Relaxed structures from a DFT study of interstitial H near the interface of Al2O3 on 4H-SiC(0001)

They can include metastable forms and reference structures, such as a clean host or a free molecule. Learned potentials proposed many of the starting structures, and made any amorphous part.

A periodic cell (Al50C75H5O81Si75, charge -1), relaxed in r2SCAN:
286
Lattice="11.0974 0 0 -0.4268 11.0892 0 0.2194 0.2714 24.2736" pbc="T T T"
C 8.174 0.776 0.103
C 4.279 4.442 0.147
C 10.339 3.093 0.218
C 7.312 3.726 0.228
C 6.486 6.659 0.19
C 0.456 8.206 0.154
C 5.59 9.606 0.226
C 2.6 10.366 0.168
C 0.079 0.115 0.302
C 5.18 1.494 0.274
C 2.237 2.308 0.326
C 3.477 7.514 0.302
C 8.681 8.916 0.258
C 1.303 5.241 0.396
C 9.464 5.973 0.418
Si 6.484 0.245 0.792
Si 8.609 2.509 0.776
Si 5.594 3.249 0.812
Si 4.754 6.179 0.764
Si 1.732 7.016 0.848
Si 6.894 8.395 0.794
Si 0.929 9.889 0.849
Si 9.003 10.681 0.83
Si 3.493 0.969 0.858
Si 0.46 1.869 0.902
Si 7.728 5.441 0.88
Si 3.914 9.216 0.941
Si 2.653 4.042 0.968
Si 9.924 7.698 0.955
Si 10.714 4.744 1.06
C 6.475 0.294 2.719
C 8.61 2.514 2.718
C 5.603 3.258 2.731
C 4.75 6.215 2.707
C 6.92 8.427 2.719
C 9.037 10.67 2.737
C 3.476 1.035 2.757
C 0.504 1.809 2.78
C 2.625 4.013 2.824
C 7.736 5.466 2.776
C 1.766 6.972 2.763
C 9.895 7.703 2.82
C 3.906 9.195 2.81
C 0.912 9.916 2.757
C 10.724 4.742 2.887
Si 6.896 2.023 3.35
Si 1.773 0.548 3.391
Si 9.876 1.301 3.387
Si 3.914 2.763 3.396
Si 9 4.231 3.422
Si 6.023 4.983 3.377
Si 3.059 5.751 3.398
Si 0.073 6.481 3.449
Si 8.172 7.196 3.397
Si 5.197 7.94 3.363
Si 2.196 8.693 3.409
Si 10.308 9.438 3.401
Si 7.324 10.159 3.363
Si 4.346 10.909 3.4
Si 0.923 3.515 3.456
C 1.769 0.552 5.29
C 9.878 1.3 5.29
C 6.89 2.029 5.267
C 3.907 2.769 5.295
C 0.92 3.51 5.331
C 9.013 4.243 5.314
C 6.029 4.991 5.282
C 3.052 5.739 5.299
C 0.068 6.473 5.33
C 8.17 7.205 5.296
C 5.189 7.943 5.276
C 2.194 8.686 5.305
C 10.305 9.436 5.296
C 7.32 10.161 5.271
C 4.334 10.91 5.294
Si 6.468 0.305 5.905
Si 3.477 1.046 5.916
Si 0.49 1.78 5.927
Si 8.586 2.521 5.922
Si 5.617 3.266 5.909
Si 2.632 4.008 5.928
Si 10.727 4.743 5.939
Si 7.735 5.483 5.923
Si 4.76 6.226 5.921
Si 1.774 6.963 5.942
Si 9.875 7.709 5.925
Si 6.89 8.439 5.915
Si 3.909 9.179 5.916
Si 0.915 9.917 5.924
Si 9.021 10.662 5.913
C 6.457 0.302 7.795
C 3.473 1.049 7.802
C 0.49 1.78 7.813
C 8.58 2.524 7.815
C 5.619 3.273 7.803
C 2.627 4.007 7.819
C 10.726 4.742 7.824
C 7.743 5.49 7.81
C 4.758 6.227 7.816
C 1.771 6.955 7.829
C 9.874 7.711 7.806
C 6.883 8.443 7.809
C 3.902 9.18 7.815
C 0.917 9.91 7.811
C 9.018 10.663 7.802
Si 8.152 0.793 8.438
Si 5.186 1.545 8.421
Si 2.201 2.281 8.441
Si 10.293 3.007 8.434
Si 4.337 4.5 8.444
Si 8.588 8.938 8.444
Si 2.62 10.416 8.446
Si 10.733 11.138 8.436
Si 7.318 3.781 8.462
Si 1.339 5.229 8.461
Si 9.448 5.992 8.451
Si 6.468 6.716 8.459
Si 3.477 7.457 8.458
Si 0.483 8.183 8.453
Si 5.608 9.671 8.461
C 8.131 0.788 10.335
C 5.181 1.558 10.292
C 2.203 2.287 10.35
C 10.28 2.994 10.314
C 4.333 4.495 10.343
C 9.461 6.008 10.326
C 6.47 6.715 10.347
C 0.488 8.171 10.349
C 8.582 8.945 10.324
C 2.617 10.427 10.347
C 10.736 11.124 10.323
C 7.324 3.801 10.389
C 1.331 5.212 10.37
C 3.465 7.455 10.359
C 5.596 9.67 10.374
Si 3.49 1.065 10.945
Si 0.482 1.77 10.905
Si 8.567 2.507 10.902
Si 5.618 3.268 10.945
Si 9.007 10.661 10.922
Si 6.416 0.314 10.981
Si 2.628 4.008 10.951
Si 10.69 4.73 10.955
Si 7.787 5.553 11.049
Si 4.769 6.228 10.954
Si 1.758 6.929 10.971
Si 9.864 7.73 10.976
Si 6.882 8.434 11.008
Si 3.887 9.181 10.97
Si 0.918 9.89 10.957
H 0.504 1.736 12.382
H 4.737 6.197 12.446
O 10.56 4.649 12.538
O 6.207 0.416 12.619
O 3.613 1.146 12.614
O 8.462 2.424 12.563
O 5.583 3.17 12.618
O 2.765 4.016 12.63
O 1.839 6.884 12.633
O 9.755 7.905 12.629
O 6.919 8.311 12.607
O 3.774 9.289 12.619
O 0.913 9.698 12.601
O 9.086 10.737 12.558
O 7.987 5.733 12.677
Al 4.275 10.879 13.524
Al 3.952 2.855 13.582
Al 8.1 7.441 13.59
Al 6.902 2.302 13.715
Al 9.35 4.094 13.694
Al 2.044 8.506 13.676
Al 10.171 9.428 13.722
Al 9.574 1.045 13.779
Al 2.562 5.427 13.937
O 10.326 2.621 14.195
O 10.501 11.122 14.428
O 7.96 1.012 14.608
O 5.036 1.826 14.627
O 7.713 3.75 14.553
O 8.707 8.89 14.649
O 2.741 10.163 14.611
O 3.902 4.35 14.746
O 2.904 7.092 14.717
O 2.058 1.712 14.845
O 0.502 8.768 14.776
O 1.249 4.585 14.94
Al 1.126 11.071 14.866
Al 0.727 2.83 15.085
O 9.724 5.235 15.071
O 5.216 10.376 15.101
O 7.576 6.829 15.26
Al 7.828 5.123 15.714
Al 6.68 11.172 15.798
Al 0.12 5.544 15.941
Al 3.889 9.599 16.063
Al 4.677 1.408 16.302
Al 8.116 8.388 16.275
Al 4.408 4.39 16.439
Al 2.896 7.181 16.483
O 1.015 6.903 16.611
Al 0.422 8.634 16.607
O 0.65 10.686 16.621
O 11.078 2.428 16.697
O 6.198 4.344 16.655
O 6.347 1.371 16.846
O 4.574 8.01 16.777
O 2.354 8.89 16.874
O 7.421 10.047 16.922
O 3.52 11.085 17.038
O 9.739 8.491 17.135
O 4.016 2.792 17.22
O 8.723 5.037 17.315
O 3.234 5.543 17.251
Al 0.333 0.951 17.563
Al 6.888 2.916 17.581
O 0.241 4.779 17.586
Al 9.949 3.613 17.683
O 8.559 2.483 17.78
O 7.219 7.518 17.798
Al 1.994 10.456 17.873
Al 1.794 5.239 18.348
O 1.919 1.087 18.409
Al 8.484 6.414 18.399
Al 5.419 7.794 18.356
O 0.643 9.007 18.624
O 10.253 0.299 18.668
Al 3.251 2.197 18.727
Al 7.174 10.296 18.714
Al 9.971 8.884 18.942
O 5.586 9.563 18.959
O 6.329 3.386 19.234
O 2.215 3.623 19.154
Al 9.1 1.523 19.33
O 10.315 2.942 19.332
O 9.772 7.143 19.381
O 7.422 0.812 19.476
O 5.488 6.235 19.46
O 3.747 7.876 19.532
O 2.666 10.065 19.466
O 4.578 1.206 19.605
O 1.608 6.451 19.639
O 8.364 9.382 19.644
Al 1.996 8.293 19.69
O 8.156 5.406 19.811
Al 4.329 10.475 19.819
Al 6.511 4.956 20.011
Al 0.761 3.129 20.072
Al 5.86 2.19 20.472
H 2.129 10.768 20.67
Al 4.422 6.879 20.781
Al 9.378 6.223 20.925
O 0.994 1.672 20.98
O 10.423 9.606 21.076
O 9.441 1.029 21.192
O 0.646 4.41 21.203
O 4.68 3.182 21.338
Al 10.989 0.28 21.357
Al 1.481 6.051 21.447
Al 8.53 9.178 21.448
O 1.764 8.374 21.539
O 3.356 5.701 21.609
O 4.375 10.181 21.577
O 8.264 7.403 21.699
O 5.682 7.78 21.701
O 1.976 10.923 21.663
O 7.173 2.299 21.806
O 6.525 5.118 21.827
O 10.88 6.81 21.772
O 7.152 10.235 21.979
O 9.223 4.662 22.061
Al 8.117 0.846 22.363
Al 1.975 1.344 22.416
Al 0.061 8.459 22.428
Al 7.655 3.904 22.55
Al 3.955 4.214 22.507
Al 6.849 6.759 22.512
Al 2.867 9.617 22.543
Al 5.618 9.407 22.553
Al 10.844 4.329 22.747
O 0.472 0.601 23.107
O 2.673 2.794 23.082
O 9.377 9.215 23.122
O 1.247 5.331 23.244
O 3.778 8.216 23.18
H 5.358 1.766 23.45
H 9.725 6.3 23.604

A periodic cell (Al50C75H5O81Si75, charge -1), relaxed in r2SCAN:
286
Lattice="11.0974 0 0 -0.4268 11.0892 0 0.2194 0.2714 24.2736" pbc="T T T"
C 8.183 0.763 0.106
C 2.236 2.297 0.248
C 10.326 3.064 0.201
C 7.304 3.714 0.221
C 4.288 4.446 0.215
C 6.495 6.64 0.205
C 0.449 8.19 0.212
C 0.084 0.047 0.276
C 5.186 1.474 0.284
C 3.462 7.49 0.293
C 8.684 8.887 0.274
C 5.602 9.581 0.259
C 2.63 10.317 0.254
C 1.295 5.216 0.386
C 9.466 5.955 0.432
Si 6.493 0.23 0.803
Si 3.474 0.95 0.828
Si 0.482 1.813 0.806
Si 8.606 2.49 0.773
Si 5.598 3.228 0.832
Si 4.754 6.18 0.783
Si 6.907 8.373 0.821
Si 9.018 10.657 0.846
Si 7.732 5.422 0.891
Si 1.722 6.997 0.857
Si 0.937 9.87 0.892
Si 2.636 4.003 0.977
Si 9.93 7.677 0.985
Si 3.919 9.175 0.973
Si 10.71 4.714 1.055
C 6.474 0.272 2.729
C 3.469 1.02 2.746
C 0.501 1.774 2.733
C 8.605 2.494 2.717
C 5.603 3.236 2.744
C 4.749 6.202 2.722
C 6.919 8.402 2.74
C 2.617 3.988 2.828
C 7.734 5.444 2.786
C 1.763 6.943 2.776
C 9.89 7.678 2.846
C 3.912 9.161 2.836
C 0.914 9.89 2.792
C 9.027 10.64 2.753
C 10.72 4.713 2.885
Si 1.769 0.53 3.384
Si 9.88 1.276 3.37
Si 6.895 2 3.356
Si 3.908 2.738 3.395
Si 0.914 3.475 3.44
Si 8.998 4.206 3.423
Si 6.02 4.963 3.383
Si 3.054 5.727 3.403
Si 8.171 7.173 3.413
Si 5.198 7.918 3.387
Si 2.195 8.666 3.424
Si 10.306 9.415 3.416
Si 7.321 10.136 3.377
Si 4.338 10.89 3.397
Si 0.071 6.453 3.456
C 1.764 0.535 5.292
C 9.876 1.279 5.284
C 6.887 2.008 5.273
C 3.903 2.748 5.297
C 0.914 3.483 5.324
C 9.009 4.222 5.316
C 6.024 4.97 5.289
C 3.049 5.715 5.306
C 0.064 6.448 5.338
C 8.165 7.183 5.31
C 5.187 7.921 5.295
C 2.191 8.662 5.319
C 10.299 9.415 5.31
C 7.313 10.139 5.285
C 4.327 10.89 5.297
Si 6.461 0.284 5.909
Si 3.47 1.026 5.917
Si 0.485 1.758 5.926
Si 8.585 2.498 5.92
Si 5.612 3.244 5.909
Si 2.625 3.984 5.923
Si 10.723 4.717 5.937
Si 7.731 5.461 5.925
Si 4.756 6.204 5.928
Si 1.77 6.94 5.946
Si 9.872 7.687 5.931
Si 6.886 8.418 5.927
Si 3.904 9.159 5.922
Si 0.912 9.899 5.926
Si 9.016 10.643 5.915
C 6.449 0.282 7.802
C 3.466 1.03 7.807
C 0.483 1.761 7.817
C 8.576 2.503 7.816
C 5.612 3.253 7.804
C 2.62 3.986 7.817
C 10.721 4.72 7.825
C 7.738 5.47 7.813
C 4.753 6.208 7.822
C 1.766 6.935 7.834
C 9.87 7.692 7.813
C 6.878 8.423 7.821
C 3.895 9.163 7.824
C 0.912 9.893 7.818
C 9.011 10.647 7.807
Si 8.144 0.775 8.44
Si 5.178 1.526 8.423
Si 2.193 2.262 8.441
Si 10.286 2.987 8.437
Si 4.329 4.48 8.44
Si 9.443 5.972 8.447
Si 8.584 8.921 8.447
Si 10.726 11.12 8.438
Si 7.313 3.761 8.456
Si 1.333 5.209 8.456
Si 6.463 6.695 8.463
Si 3.471 7.438 8.46
Si 0.479 8.165 8.454
Si 5.6 9.651 8.466
Si 2.613 10.399 8.452
C 8.119 0.772 10.339
C 5.173 1.542 10.298
C 10.269 2.978 10.323
C 4.324 4.479 10.339
C 9.456 5.992 10.322
C 8.576 8.931 10.328
C 10.726 11.109 10.328
C 2.194 2.271 10.354
C 7.317 3.785 10.38
C 1.326 5.197 10.364
C 6.467 6.693 10.355
C 3.458 7.436 10.364
C 0.484 8.154 10.354
C 5.586 9.65 10.38
C 2.607 10.413 10.361
Si 0.473 1.755 10.908
Si 8.551 2.492 10.904
Si 5.612 3.257 10.931
Si 2.618 3.994 10.945
Si 10.689 4.718 10.949
Si 8.996 10.65 10.925
Si 6.404 0.294 10.985
Si 3.482 1.056 10.955
Si 7.787 5.53 11.042
Si 4.762 6.208 10.954
Si 1.753 6.91 10.969
Si 9.857 7.714 10.971
Si 6.876 8.416 11.006
Si 3.876 9.161 10.972
Si 0.904 9.874 10.959
H 0.502 1.719 12.386
H 4.726 6.176 12.447
O 10.58 4.664 12.534
O 6.181 0.377 12.62
O 3.608 1.147 12.63
O 8.421 2.425 12.566
O 5.582 3.187 12.606
O 2.748 4.017 12.626
O 1.837 6.864 12.637
O 9.749 7.894 12.626
O 6.915 8.286 12.605
O 3.746 9.264 12.627
O 0.878 9.679 12.611
O 9.074 10.743 12.561
O 8.017 5.687 12.678
Al 4.251 10.851 13.497
Al 3.964 2.904 13.567
Al 8.117 7.448 13.578
Al 6.883 2.347 13.741
Al 9.314 4.163 13.659
Al 2.014 8.504 13.687
Al 10.191 9.437 13.708
Al 9.55 1.067 13.767
Al 2.537 5.462 13.913
O 10.291 2.66 14.158
O 10.504 11.147 14.412
O 7.939 1.039 14.628
O 5.062 1.922 14.634
O 7.696 3.785 14.573
O 8.722 8.916 14.632
O 2.702 10.181 14.605
O 3.891 4.421 14.719
O 2.874 7.124 14.732
O 0.475 8.702 14.788
O 2.034 1.769 14.86
O 1.228 4.63 14.945
Al 1.124 11.136 14.863
O 9.706 5.309 15.038
Al 0.683 2.878 15.056
O 5.169 10.425 15.109
O 7.556 6.866 15.232
Al 7.812 5.168 15.706
Al 6.636 11.214 15.813
Al 0.092 5.592 15.928
Al 3.847 9.657 16.076
Al 8.156 8.428 16.244
Al 4.635 1.464 16.276
Al 4.365 4.457 16.416
Al 2.899 7.223 16.49
O 10.979 2.452 16.644
Al 0.42 8.673 16.625
O 0.62 10.682 16.589
O 6.152 4.41 16.686
O 1.027 6.906 16.718
O 4.581 8.026 16.796
O 6.29 1.41 16.877
O 2.357 8.923 16.893
O 7.354 10.051 16.921
O 3.46 11.157 17.014
O 3.943 2.858 17.144
O 9.743 8.522 17.147
O 8.712 5.051 17.287
O 3.221 5.607 17.266
Al 0.21 0.944 17.48
Al 6.805 2.97 17.615
O 0.152 4.822 17.573
Al 9.891 3.614 17.655
O 7.34 7.476 17.722
O 8.464 2.533 17.838
Al 1.96 10.536 17.892
Al 5.652 7.716 18.188
O 1.778 1.159 18.311
Al 1.682 5.42 18.303
Al 8.64 6.451 18.367
O 10.085 0.265 18.527
Al 3.045 2.341 18.578
O 0.62 9.124 18.636
Al 7.122 10.33 18.724
O 5.628 9.388 18.938
Al 9.944 9.049 18.986
O 2.105 3.778 19.087
Al 9.057 1.529 19.347
O 10.296 2.909 19.278
O 6.211 3.463 19.287
O 5.45 6.356 19.45
O 9.829 7.241 19.398
O 7.308 0.843 19.509
O 2.668 10.164 19.46
O 8.288 9.398 19.64
O 1.586 6.567 19.691
O 4.098 1.623 19.813
O 8.201 5.472 19.774
Al 1.828 8.433 19.843
O 3.618 8.04 19.949
Al 0.703 3.202 20.031
Al 6.546 5.071 19.954
Al 4.257 9.694 19.957
Al 5.779 2.188 20.471
H 2.319 10.934 20.801
O 1.211 1.814 20.931
Al 9.428 6.304 20.941
Al 4.435 6.884 20.921
O 10.362 9.743 21.018
O 9.537 1.133 21.173
O 0.508 4.487 21.151
Al 8.562 9.232 21.445
Al 11.173 0.45 21.475
Al 3.028 1.876 21.527
Al 1.422 6.024 21.473
O 4.575 2.984 21.64
O 3.345 5.654 21.625
O 1.651 8.749 21.625
O 4.457 10.183 21.615
O 8.252 7.434 21.657
O 7.163 2.329 21.772
O 6.469 5.14 21.773
O 10.924 6.942 21.789
O 5.707 7.806 21.776
O 2.278 11.243 21.752
O 7.206 10.295 21.995
O 9.185 4.73 22.074
Al 8.186 0.903 22.351
Al 7.626 3.929 22.535
Al 6.892 6.769 22.534
Al 0.028 8.627 22.509
Al 5.701 9.452 22.604
Al 3.918 4.265 22.668
Al 2.864 9.765 22.658
Al 10.8 4.297 22.752
O 2.644 2.878 23.048
O 9.355 9.121 23.132
O -0.047 11.264 23.125
O 1.211 5.309 23.228
O 3.679 8.198 23.165
H 5.404 1.756 23.463
H 9.738 6.31 23.62

A periodic cell (Al50C75H5O81Si75, charge -1), relaxed in r2SCAN:
286
Lattice="11.0974 0 0 -0.4268 11.0892 0 0.2194 0.2714 24.2736" pbc="T T T"
C 8.155 0.812 0.108
C 10.307 3.134 0.204
C 7.274 3.762 0.22
C 4.238 4.468 0.158
C 6.458 6.679 0.228
C 0.411 8.231 0.189
C 5.556 9.649 0.2
C 2.519 10.548 0.185
C 5.145 1.537 0.315
C 3.414 7.555 0.279
C 8.641 8.933 0.279
C 0.04 0.13 0.352
C 2.203 2.345 0.369
C 1.28 5.27 0.405
C 9.425 5.999 0.44
Si 6.455 0.288 0.792
Si 8.587 2.549 0.771
Si 5.562 3.29 0.828
Si 4.708 6.213 0.767
Si 6.852 8.424 0.805
Si 3.835 9.302 0.845
Si 8.969 10.704 0.845
Si 0.428 1.904 0.903
Si 7.696 5.464 0.906
Si 1.687 7.046 0.862
Si 0.896 9.928 0.877
Si 3.461 1.053 0.964
Si 2.618 4.074 0.988
Si 9.889 7.724 0.989
Si 10.686 4.768 1.059
C 6.451 0.32 2.722
C 8.583 2.542 2.719
C 5.579 3.29 2.748
C 4.718 6.244 2.71
C 6.886 8.457 2.724
C 9.008 10.692 2.749
C 3.458 1.079 2.828
C 0.475 1.836 2.79
C 2.6 4.037 2.844
C 7.71 5.489 2.795
C 1.737 6.995 2.776
C 9.863 7.726 2.845
C 3.866 9.232 2.756
C 0.889 9.939 2.781
C 10.7 4.766 2.892
Si 5.156 7.976 3.344
Si 1.745 0.576 3.41
Si 9.851 1.326 3.39
Si 6.872 2.05 3.354
Si 3.894 2.802 3.43
Si 8.978 4.254 3.43
Si 5.996 5.013 3.387
Si 3.03 5.776 3.407
Si 8.14 7.221 3.407
Si 2.175 8.718 3.407
Si 10.284 9.461 3.414
Si 7.297 10.185 3.37
Si 4.322 10.929 3.404
Si 0.897 3.538 3.465
Si 0.047 6.503 3.459
C 1.747 0.572 5.305
C 9.857 1.319 5.295
C 6.87 2.049 5.273
C 3.89 2.796 5.32
C 0.901 3.529 5.341
C 8.995 4.262 5.321
C 6.007 5.013 5.291
C 3.032 5.759 5.308
C 0.047 6.491 5.339
C 8.146 7.226 5.304
C 5.163 7.967 5.267
C 2.179 8.705 5.307
C 10.285 9.455 5.306
C 7.3 10.18 5.277
C 4.317 10.923 5.299
Si 6.449 0.322 5.908
Si 3.46 1.064 5.92
Si 0.47 1.8 5.933
Si 8.567 2.539 5.925
Si 5.601 3.287 5.919
Si 2.612 4.03 5.939
Si 10.71 4.761 5.945
Si 7.716 5.501 5.926
Si 4.739 6.248 5.921
Si 1.756 6.983 5.944
Si 9.855 7.727 5.928
Si 6.865 8.459 5.913
Si 3.89 9.196 5.919
Si 0.898 9.935 5.927
Si 9.002 10.681 5.916
C 6.445 0.315 7.799
C 3.462 1.06 7.807
C 0.477 1.793 7.818
C 8.568 2.537 7.819
C 5.608 3.287 7.811
C 2.615 4.021 7.828
C 10.714 4.754 7.829
C 7.73 5.503 7.814
C 4.745 6.241 7.817
C 1.758 6.967 7.832
C 9.861 7.723 7.809
C 6.867 8.455 7.809
C 3.89 9.192 7.818
C 0.905 9.921 7.813
C 9.004 10.676 7.805
Si 8.14 0.805 8.438
Si 5.175 1.557 8.424
Si 2.19 2.292 8.444
Si 10.282 3.018 8.434
Si 4.327 4.513 8.447
Si 9.436 6.002 8.449
Si 8.575 8.948 8.44
Si 2.609 10.427 8.446
Si 10.722 11.149 8.434
Si 7.307 3.793 8.464
Si 1.328 5.241 8.464
Si 6.455 6.729 8.459
Si 3.465 7.468 8.458
Si 0.472 8.195 8.451
Si 5.596 9.682 8.461
C 8.127 0.793 10.335
C 5.177 1.563 10.296
C 10.275 2.999 10.312
C 4.33 4.501 10.348
C 9.455 6.011 10.322
C 6.463 6.721 10.347
C 0.484 8.178 10.347
C 8.575 8.949 10.32
C 2.612 10.431 10.347
C 10.731 11.13 10.319
C 2.199 2.291 10.353
C 7.318 3.806 10.39
C 1.328 5.218 10.374
C 3.459 7.46 10.358
C 5.591 9.676 10.376
Si 3.487 1.067 10.944
Si 0.476 1.775 10.902
Si 8.564 2.513 10.896
Si 5.615 3.272 10.948
Si 10.686 4.734 10.948
Si 9.004 10.664 10.913
Si 6.414 0.318 10.978
Si 2.626 4.011 10.953
Si 7.781 5.556 11.042
Si 4.763 6.234 10.955
Si 1.754 6.935 10.97
Si 9.861 7.732 10.961
Si 6.878 8.438 11.008
Si 3.883 9.184 10.964
Si 0.914 9.896 10.951
H 0.502 1.733 12.377
H 4.729 6.205 12.448
O 10.564 4.643 12.53
O 9.095 10.728 12.548
O 6.22 0.414 12.621
O 3.621 1.133 12.614
O 8.467 2.429 12.559
O 5.59 3.156 12.623
O 2.777 4.002 12.633
O 1.843 6.889 12.632
O 9.765 7.895 12.615
O 6.926 8.31 12.608
O 3.776 9.28 12.616
O 0.916 9.706 12.598
O 7.98 5.73 12.668
Al 4.29 10.869 13.526
Al 3.964 2.818 13.581
Al 8.118 7.422 13.565
Al 6.917 2.28 13.706
Al 9.364 4.053 13.673
Al 2.072 8.489 13.66
Al 10.198 9.417 13.692
Al 9.593 1.018 13.773
Al 2.59 5.387 13.938
O 10.347 2.592 14.171
O 10.511 11.1 14.423
O 7.983 0.987 14.601
O 5.059 1.777 14.621
O 7.733 3.723 14.56
O 8.735 8.882 14.624
O 2.769 10.132 14.614
O 3.937 4.308 14.747
O 2.95 7.052 14.709
O 2.078 1.67 14.826
O 0.53 8.763 14.756
Al 1.139 11.027 14.845
O 1.277 4.534 14.933
O 9.756 5.202 15.037
Al 0.745 2.781 15.065
O 5.246 10.328 15.1
O 7.628 6.802 15.244
Al 7.914 5.094 15.71
Al 6.712 11.132 15.783
Al 0.141 5.481 15.938
Al 3.912 9.548 16.053
Al 8.179 8.358 16.23
Al 4.732 1.366 16.301
Al 4.459 4.342 16.432
Al 2.886 7.11 16.47
O 1.01 6.87 16.555
Al 0.432 8.595 16.579
O 0.668 10.642 16.602
O 11.072 2.356 16.662
O 6.252 4.327 16.697
O 6.408 1.348 16.849
O 4.587 7.943 16.832
O 2.379 8.83 16.857
O 7.428 9.985 16.907
O 3.564 11.04 17.023
O 9.76 8.43 17.129
O 4.055 2.744 17.206
O 3.265 5.48 17.24
O 8.863 5.01 17.298
Al 0.342 0.903 17.57
Al 6.921 2.891 17.639
O 0.335 4.699 17.577
Al 10.057 3.537 17.728
O 7.34 7.446 17.737
Al 2.016 10.42 17.826
O 8.599 2.513 17.921
Al 5.662 7.751 18.234
O 1.941 1.039 18.379
Al 1.878 5.091 18.372
Al 8.648 6.405 18.351
O 0.641 8.977 18.596
O 9.807 11.23 18.595
Al 3.295 2.12 18.71
Al 7.195 10.264 18.698
Al 9.972 8.939 18.942
O 5.606 9.459 18.923
O 2.312 3.533 19.213
O 10.548 2.725 19.299
O 6.28 3.416 19.262
Al 9.181 1.431 19.36
O 9.845 7.151 19.414
O 2.709 9.988 19.366
O 7.477 0.757 19.468
O 5.406 6.377 19.465
O 4.632 1.173 19.566
O 1.715 6.387 19.559
O 8.335 9.314 19.636
O 8.126 5.456 19.742
Al 1.896 8.204 19.664
Al 4.36 10.437 19.757
Al 6.477 5.036 19.952
Al 0.92 2.959 20.214
O 3.58 8.116 20.365
Al 5.848 2.192 20.507
H 2.028 10.709 20.7
Al 9.336 6.199 20.919
Al 4.499 6.834 20.998
O 1.252 1.497 21.098
O 10.396 9.583 21.095
O 9.553 1.028 21.202
O 0.669 4.362 21.187
O 4.685 3.088 21.437
Al 1.494 6.047 21.445
Al 8.552 9.178 21.441
Al 11.102 0.253 21.465
O 1.505 8.097 21.495
O 4.472 10.26 21.525
O 3.373 5.589 21.606
O 8.269 7.404 21.691
O 1.961 10.567 21.676
O 7.211 2.304 21.777
O 6.486 5.187 21.775
O 5.745 7.851 21.82
O 10.787 6.638 21.88
Al 3.015 9.098 21.893
O 9.164 4.622 22.007
O 7.236 10.301 21.966
Al 8.195 0.899 22.363
Al 7.595 3.924 22.53
Al -0.032 8.368 22.497
Al 5.716 9.544 22.528
Al 3.868 4.105 22.555
Al 6.89 6.786 22.574
Al 2.267 0.925 22.722
Al 10.817 4.416 22.716
O 2.684 2.649 23.141
O 3.634 8.069 23.126
O 9.347 9.176 23.145
O 0.524 0.51 23.172
O 1.303 5.297 23.245
H 5.283 1.797 23.493
H 9.673 6.321 23.626
